Computed values

gallium phosphide (GaP) [#216], under uniaxial tension along [100], all other stress components relaxed
functional: r2SCAN meta-GGA
lateral strain ε_lat parallel to [010] at 1% axial extension: -0.3 %
lateral strain ε_lat parallel to [010] at 2.5% axial extension: -0.7 %
lateral strain ε_lat parallel to [010] at 5% axial extension: -1.3 %
lateral strain ε_lat parallel to [010] at 7.5% axial extension: -1.9 %
lateral strain ε_lat parallel to [010] at 10% axial extension: -2.4 %
lateral strain ε_lat parallel to [010] at 12.5% axial extension: -2.8 %

silicon nitride (Si3N4) [#176], isostructural with β-Si3N4, [0001] tensile strain under uniaxial stress conditions
functional: r2SCAN meta-GGA
lateral strain normal to both the tensile axis and [2-1-10] at 26.9% elongation: -7.4 %

silicon carbide (SiC) [#186], 4H, uniaxial compressive stress along [10-10]
functional: r2SCAN meta-GGA
transverse strain perpendicular to the loading direction and to [-12-10] at 19% compressive strain: -1.1 %
transverse strain perpendicular to the loading direction and to [-12-10] at 20% compressive strain: -1.5 %

cobalt disilicide (CoSi2) [#225], fluorite structure, [111] tension at a constant hydrostatic pressure of 8 GPa, other stress components relaxed, stress and strain relative to the hydrostatic state
functional: r2SCAN meta-GGA
lateral strain ε_lat parallel to [1-10] at 1% axial extension: -0.3 %
lateral strain ε_lat parallel to [1-10] at 2.5% axial extension: -0.7 %
lateral strain ε_lat parallel to [1-10] at 5% axial extension: -1.5 %
lateral strain ε_lat parallel to [1-10] at 7.5% axial extension: -2.3 %
lateral strain ε_lat parallel to [1-10] at 8.8% axial extension: -2.7 %
lateral strain ε_lat parallel to [1-10] at 9.4% axial extension: -2.9 %

NiAl [Pm-3m], under a constant hydrostatic pressure of 8 GPa, in tension along [100], other stresses relaxed, stress and strain counted from the hydrostatic state
functional: r2SCAN meta-GGA
lateral strain normal to both the tensile axis and [010] at 15% elongation: -5.6 %
lateral strain normal to both the tensile axis and [010] at 17.5% elongation: -6.4 %
lateral strain normal to both the tensile axis and [010] at 20% elongation: -7.3 %
lateral strain normal to both the tensile axis and [010] at 22.5% elongation: -8.0 %
lateral strain normal to both the tensile axis and [010] at 25% elongation: -8.7 %
lateral strain normal to both the tensile axis and [010] at 27.5% elongation: -9.3 %

Rh [Fm-3m], under a constant hydrostatic tension of 2 GPa, in tension along [111], other stresses relaxed, stress and strain counted from the hydrostatic state
functional: r2SCAN meta-GGA
remark: run without spin, though a magnetic state lies lower at the highest stress
lateral strain normal to both the tensile axis and [1-10] at 1% elongation: -0.2 %
lateral strain normal to both the tensile axis and [1-10] at 2.5% elongation: -0.5 %
lateral strain normal to both the tensile axis and [1-10] at 5% elongation: -0.9 %
lateral strain normal to both the tensile axis and [1-10] at 7.5% elongation: -1.3 %

Cu [Fm-3m], under a constant hydrostatic pressure of 4 GPa, in tension along [100], other stresses relaxed, stress and strain counted from the hydrostatic state
functional: r2SCAN meta-GGA
remark: past the first instability in r2SCAN
lateral strain normal to both the tensile axis and [010] at 10% elongation: -3.3 %
lateral strain normal to both the tensile axis and [010] at 12.5% elongation: -3.9 %
lateral strain normal to both the tensile axis and [010] at 15% elongation: -4.3 %
lateral strain normal to both the tensile axis and [010] at 17.5% elongation: -4.8 %
lateral strain normal to both the tensile axis and [010] at 20% elongation: -5.1 %
lateral strain normal to both the tensile axis and [010] at 22.5% elongation: -5.4 %

carbon (C) [#227], under uniaxial compression along [111], all other stress components relaxed
functional: r2SCAN meta-GGA
transverse strain perpendicular to the loading direction and to [1-10] at 29% compressive strain: 9.0 %
transverse strain perpendicular to the loading direction and to [1-10] at 30% compressive strain: 11.7 %

BN [F-43m], in tension along [100], other stresses relaxed
functional: r2SCAN meta-GGA
lateral strain normal to both the tensile axis and [010] at 15% elongation: -1.3 %
lateral strain normal to both the tensile axis and [010] at 17.5% elongation: -1.3 %
lateral strain normal to both the tensile axis and [010] at 20% elongation: -1.3 %
lateral strain normal to both the tensile axis and [010] at 22.5% elongation: -1.1 %
lateral strain normal to both the tensile axis and [010] at 25% elongation: -0.9 %

indium phosphide (InP) [#216], ordered alloy with carbon at a site fraction x = 1/8 on the phosphorus sublattice, In8P7C (F-43m), uncharged cell, stretched in the [111] direction with all other strains free to relax
functional: r2SCAN meta-GGA
lateral strain normal to both the tensile axis and [1-10] at 1% elongation: -0.3 %
lateral strain normal to both the tensile axis and [1-10] at 2.5% elongation: -0.6 %
lateral strain normal to both the tensile axis and [1-10] at 5% elongation: -1.2 %
lateral strain normal to both the tensile axis and [1-10] at 7.5% elongation: -1.8 %
lateral strain normal to both the tensile axis and [1-10] at 10% elongation: -2.1 %
lateral strain normal to both the tensile axis and [1-10] at 12.5% elongation: -2.4 %

nickel monosilicide (NiSi) [#62], MnP prototype, b < a < c setting, [001] tensile loading, other stresses relaxed to zero
functional: r2SCAN meta-GGA
lateral strain normal to both the tensile axis and [100] at 1% elongation: -0.8 %
lateral strain normal to both the tensile axis and [100] at 2.5% elongation: -2.0 %
lateral strain normal to both the tensile axis and [100] at 5% elongation: -3.8 %
lateral strain normal to both the tensile axis and [100] at 7.5% elongation: -7.0 %
lateral strain normal to both the tensile axis and [100] at 10% elongation: -8.9 %
lateral strain normal to both the tensile axis and [100] at 12.5% elongation: -9.7 %

aluminum arsenide (AlAs) [#216], under uniaxial tension along [111], all other stress components relaxed
functional: r2SCAN meta-GGA
lateral strain normal to both the tensile axis and [1-10] at 15% elongation: -1.7 %
lateral strain normal to both the tensile axis and [1-10] at 17.5% elongation: -1.7 %
lateral strain normal to both the tensile axis and [1-10] at 18.8% elongation: -1.7 %
lateral strain normal to both the tensile axis and [1-10] at 20% elongation: -1.7 %

tantalum nitride (TaN) [#187], WC-type, uniaxial tension along [0001], other stress components relaxed
functional: r2SCAN meta-GGA
lateral strain normal to both the tensile axis and [2-1-10] at 15% elongation: -1.6 %

zinc oxide (ZnO) [#186], wurtzite, uniaxial tension along [2-1-10], all other stress components relaxed
functional: r2SCAN meta-GGA
lateral strain normal to both the tensile axis and [0001] at 15% elongation: -8.1 %
lateral strain normal to both the tensile axis and [0001] at 17.5% elongation: -9.9 %
lateral strain normal to both the tensile axis and [0001] at 18.8% elongation: -11.0 %
lateral strain normal to both the tensile axis and [0001] at 20% elongation: -12.2 %

germanium (Ge) [#227], ordered alloy with tin at a site fraction x = 1/8 on the germanium sublattice, Ge7Sn (P-43m), uncharged cell, stretched in the [111] direction with all other strains free to relax
functional: r2SCAN meta-GGA
lateral strain ε_lat parallel to [1-10] at 1% axial extension: -0.2 %
lateral strain ε_lat parallel to [1-10] at 2.5% axial extension: -0.4 %
lateral strain ε_lat parallel to [1-10] at 5% axial extension: -0.7 %
lateral strain ε_lat parallel to [1-10] at 7.5% axial extension: -0.9 %
lateral strain ε_lat parallel to [1-10] at 10% axial extension: -1.1 %
lateral strain ε_lat parallel to [1-10] at 12.5% axial extension: -1.3 %

Ta [Im-3m], in tension along [111], other stresses relaxed
functional: r2SCAN meta-GGA
remark: the structure may change to another form before the highest stress; past the first instability in r2SCAN
lateral strain ε_lat parallel to [1-10] at 37.5% axial extension: -8.7 %
lateral strain ε_lat parallel to [1-10] at 40% axial extension: -9.2 %
lateral strain ε_lat parallel to [1-10] at 42.5% axial extension: -9.8 %

titanium nitride (TiN) [#225], under uniaxial compression along [110], all other stress components relaxed
functional: r2SCAN meta-GGA
remark: past the first instability in r2SCAN
[001] lateral strain at a longitudinal compressive strain of 20%: 0.1 %
[001] lateral strain at a longitudinal compressive strain of 22%: 0.4 %
[001] lateral strain at a longitudinal compressive strain of 23%: 0.8 %
[001] lateral strain at a longitudinal compressive strain of 23.5%: 0.9 %
[001] lateral strain at a longitudinal compressive strain of 24%: 1.1 %
[001] lateral strain at a longitudinal compressive strain of 25.1%: 1.5 %

silicon (Si) [#227], ordered alloy with carbon at a site fraction x = 1/32 on the silicon sublattice, Si31C (I-43m), uncharged cell, stretched in the [111] direction with all other strains free to relax
functional: r2SCAN meta-GGA
remark: past the peak, where the crystal may have given way
lateral strain ε_lat parallel to [1-10] at 13.1% axial extension: -1.4 %

Al [Fm-3m], in tension along [221], other stresses relaxed
functional: r2SCAN meta-GGA
lateral strain normal to both the tensile axis and [1-10] at 15% elongation: -5.5 %

molybdenum (Mo) [#229], under uniaxial tension along [111], all other stress components relaxed
functional: r2SCAN meta-GGA
lateral strain ε_lat parallel to [1-10] at 1% axial extension: -0.3 %
lateral strain ε_lat parallel to [1-10] at 2.5% axial extension: -0.8 %
lateral strain ε_lat parallel to [1-10] at 5% axial extension: -1.6 %
lateral strain ε_lat parallel to [1-10] at 7.5% axial extension: -2.3 %
lateral strain ε_lat parallel to [1-10] at 10% axial extension: -3.0 %
lateral strain ε_lat parallel to [1-10] at 12.5% axial extension: -3.7 %

aluminum nitride (AlN) [#186], ordered alloy with antimony at a site fraction x = 1/8 on the nitrogen sublattice, B4 parent lattice, cell formula Al8N7Sb, cell symmetry P3m1, total charge 0, tensile axis [0001], uniaxial stress conditions
functional: r2SCAN meta-GGA
lateral strain normal to both the tensile axis and [2-1-10] at 10% elongation: -1.5 %

ruthenium (Ru) [#194], relaxed [2-1-10] tensile loading at a fixed hydrostatic pressure of −2 GPa, stress and strain measured from equilibrium at that pressure
functional: r2SCAN meta-GGA
lateral strain normal to both the tensile axis and [0001] at 13.8% elongation: -3.8 %
lateral strain normal to both the tensile axis and [0001] at 15% elongation: -4.3 %

ruthenium monosilicide (RuSi) [#221], under uniaxial tension along [111], all other stress components relaxed
functional: r2SCAN meta-GGA
remark: past the first instability in r2SCAN
lateral strain ε_lat parallel to [1-10] at 25% axial extension: -6.2 %
lateral strain ε_lat parallel to [1-10] at 27.5% axial extension: -6.7 %
lateral strain ε_lat parallel to [1-10] at 30% axial extension: -7.2 %
lateral strain ε_lat parallel to [1-10] at 32.5% axial extension: -7.7 %

gallium oxide (Ga2O3) [#12], beta gallium oxide type, a longest, b shortest, beta = 104 deg, stretched along [10-1] with all other strains free to relax
functional: r2SCAN meta-GGA
lateral strain normal to both the tensile axis and [010] at 1% elongation: -0.3 %
lateral strain normal to both the tensile axis and [010] at 2.5% elongation: -0.7 %
lateral strain normal to both the tensile axis and [010] at 5% elongation: -1.3 %
lateral strain normal to both the tensile axis and [010] at 7.5% elongation: -1.9 %
lateral strain normal to both the tensile axis and [010] at 8.8% elongation: -2.1 %